Simulation summary

Task: estimate the DFT-HSE06 result for Zn3SiAl [P63mc] (remark: doubtful: it includes the strain energy of another functional's geometry).
Answer: formation energy 0.2 eV per atom

Q: What does optB86b-vdW give for Hf2SnPtSe8 [P2/m]?
A: The calculated band gap is 0.0 eV.

Task: estimate the DFT-r2SCAN result for ordered HgSe0.75Te0.25 [R3m] (under biaxial strain of -2.4% in the (11-20) plane).
Answer: lattice constant a 4.392 Å, lattice constant c 42.48 Å, density 8.001 g/cm³, mean distance to the nearest neighbour 2.674 Å, shortest distance from Te to its first shell of neighbours 2.773 Å and longest distance from Te to its first shell of neighbours 2.814 Å

Q: What does DFT-PBEsol give for ordered AlAs0.4P0.6 [R3m] (under biaxial strain of +1.5% in the (0001) plane)?
A: The calculated smallest direct gap is 1.980 eV.